r²SCAN gives CuScF5 (C2/c) an effective mass of electrons at an angle of 2° to [101] of 19 m₀ and an effective mass of electrons at an angle of 14° to [10−1] of 33 m₀.
r2SCAN+rVV10 predicts that C9H12N4O2S (C2/m) has a conduction-band effective mass at 9° from the a axis of 2.6 m₀, a conduction-band effective mass along b of 8.6 m₀ and a m_e* (9° from c*) of 8.8 m₀.